r2SCAN molecular dynamics gives a lattice F atom given an initial recoil energy in AlF3 (α-AlF3, CN 2 (Al), 176-atom box at 0 K, [-0.58 -0.37 0.94 1] recoil 82° from the nearest neighbour bond, impact parameter 0.9 Å on the F atom 2.8 Å away along the path) (remark: not checked against measurements) an energy stored in the relaxed damage (after a recoil of 18.8 eV) of 5.33 eV and an energy stored in the relaxed damage (after a recoil of 20.6 eV) of 5.47 eV.
PBEsol on r2SCAN geometries gives a lattice Hf atom given an initial recoil energy in HfO2 (baddeleyite structure, monoclinic, a < b < c, β = 99°, O coordination 7, 192 atoms at 0 K, recoil vector about 3° from [001], angle to nearest bond 31°, passing the O atom 1.8 Å ahead at a distance of 1.1 Å, individual MD run with 39.1 eV given to the struck atom) (remark: not checked against measurements) an energy stored in the relaxed damage of 9.37 eV.
r2SCAN gives a lattice Se atom given an initial recoil energy in WSe2 (2H structure, 3-fold W coordination, 150 atoms per simulation cell, 0 K, r2SCAN+rVV10 lattice, initial velocity ≈3° from [10-10] and 65° from one of the atom's outgoing bond vectors, along a line missing the W 3.9 Å ahead by 1.5 Å, single 51.4 eV recoil event) (remark: not checked against measurements) an energy stored in the relaxed damage of 7.64 eV.
HSE06 on r2SCAN geometries gives a lattice Al atom given an initial recoil energy in AlAs (F-43m, #216) (144-atom simulation box at 0 K, one trajectory at recoil energy 29.7 eV, 4 bonded As neighbours, knock-on along [-1 0.15 0.55] at 46° to the direction towards one of them, As atom 4.6 Å forward along the recoil axis and 1.1 Å off it) (remark: not checked against measurements) an energy stored in the relaxed damage of 11.68 eV.
r2SCAN predicts that a lattice In atom given an initial recoil energy in InP (F-43m, #216) (one 14.3 eV recoil event along [0.34 0.92 -1] in a 144-atom cell at 0 K, 4-fold coordinated by P, launched 49° from the vector to a bonded neighbour, initial line of flight passing 1.0 Å from the In atom 4.0 Å ahead) (remark: not checked against measurements) has an energy stored in the relaxed damage of 5.48 eV.
r2SCAN molecular dynamics gives a lattice Mo atom given an initial recoil energy in MoS2 (2H phase, CN = 6 (S), 150-atom supercell, T = 0 K, r2SCAN+rVV10 lattice parameters, v₀ ∥ [-1 0.52 0.48 0.11], 36° from a bond axis, miss distance 0.9 Å to the Mo atom 3.0 Å ahead) (remark: not checked against measurements; run without spin, though a magnetic state lies lower) an energy stored in the relaxed damage (after a recoil of 32.6 eV) of 8.67 eV.
HSE06 on r2SCAN geometries gives a lattice Al atom given an initial recoil energy in AlN (P63mc, #186) (wurtzite, PKA coordinated by 4 N, 192-atom box at 0 K, initial velocity along [-0.52 1 -0.48 0.13], 41° from the closest bond, line of flight 0.4 Å from the Al atom 3.1 Å in front, single 61.6 eV event) (remark: not checked against measurements) an energy stored in the relaxed damage of 11.56 eV.
PBEsol on r2SCAN geometries predicts that a lattice Sb atom given an initial recoil energy in AlSb (F-43m, #216) (144-atom simulation box at 0 K, one trajectory at recoil energy 17.2 eV, 4 bonded Al neighbours, knock-on along [-0.2 -1 -0.57] at 29° to the direction towards one of them, Al atom 2.3 Å forward along the recoil axis and 1.3 Å off it) (remark: not checked against measurements) has an energy stored in the relaxed damage of 3.81 eV.
r2SCAN molecular dynamics predicts that a lattice Ga atom given an initial recoil energy in GaP (F-43m, #216) (struck atom bonded to 4 P, 144 atoms per cell, 0 K, momentum transfer along [-1 0.15 0.55], 46° off the direction to a bonded atom, P lying 4.4 Å downrange at a lateral offset of 1.1 Å) (remark: not checked against measurements; may depend on the cell's size, as an interstitial ended nearer an image of its vacancy; run without spin, though a magnetic state lies lower) has an energy stored in the relaxed damage (after a recoil of 27.1 eV) of 7.47 eV.
RPBE on r2SCAN geometries predicts that a lattice N atom given an initial recoil energy in Si2N2O (sinoite phase, lattice parameters c < b < a, knock-on atom bound to 3 Si, supercell of 200 atoms at 0 K, launched with 29.7 eV in the [0.71 -0.33 1] direction, 32° from head-on toward a bonded neighbour, Si atom 1.4 Å ahead and 0.9 Å off the launch line, single run) (remark: not checked against measurements) has an energy stored in the relaxed damage of 9.10 eV.
PBEsol on r2SCAN geometries gives a recoiling Te atom in Sb2Te3 (tetradymite structure, bonded to 3 Sb, 140-atom cell at 0 K, at r2SCAN+rVV10's lattice, kicked along [0.09 0.91 -1 0.08], 16° from pointing at a bonded neighbour, on a line that passes 0.8 Å from the Sb atom 2.9 Å ahead, one trajectory after a recoil of 17.2 eV) (remark: not checked against measurements) an energy stored in the relaxed damage of 1.00 eV.
r2SCAN molecular dynamics gives a lattice As atom given an initial recoil energy in ordered In0.5Ga0.5As (CuAu-ordered ZB, first shell 2 Ga and 2 In, 144 atoms per supercell, 0 K, recoil direction roughly 3° from [-1-1-1], 2° off the closest bond, b = 0.1 Å from the In atom 2.6 Å downstream) (remark: not checked against measurements) an energy stored in the relaxed damage (after a recoil of 11.9 eV) of 4.80 eV.
RPBE on r2SCAN geometries predicts that a lattice O atom given an initial recoil energy in InGaZnO4 (layered, Ga/Zn-ordered structure, axes b < a < c, bonded to 3 In and 1 Zn, 182-atom cell at 0 K, kicked along [0.04 1 0.49], 31° from pointing at a bonded neighbour, on a line that passes 1.1 Å from the O atom 2.6 Å ahead, one trajectory after a recoil of 20.6 eV) (remark: not checked against measurements) has an energy stored in the relaxed damage of 6.00 eV.
HSE06 on r2SCAN geometries predicts that a lattice Ga atom given an initial recoil energy in GaSb (F-43m, #216) (one simulation of a primary knock-on atom with 4 bonds to antimony, 0 K cell of 144 atoms, launched with 6.31 eV roughly 3° off [-1-1-1] and 68° from head-on toward a bonded neighbor, launch line passing 2.3 Å from the antimony atom 4.5 Å ahead) (remark: not checked against measurements) has an energy stored in the relaxed damage of 4.66 eV.